Calculated properties

Crystal, Symmetry, Functional, Remark, Electron effective mass [m_0]
orthorhombic CsRb2KI4, "Cmmm, no. 65", r2SCAN+D4, -, 0.35
MgCuP, P4/nmm, HLE17, -, 0.42
Sr2ScPO6, Fm-3m, DFT-r2SCAN, -, 1.09
Sr2Y3ScO8, Pmn21, DFT-PBEsol, -, 0.80
orthorhombic BaLuCuSe3, "Cmcm, no. 63", DFT-r2SCAN, -, 0.53
AuIrS2, R-3m, WC, -, 0.38
monoclinic TaNbO2I6, "Cm, no. 8", vdW-DF3-opt2, doubtful, 4.48
rhombohedral ZnAs2Te, "R3m, no. 160", rev-vdW-DF2, -, 0.20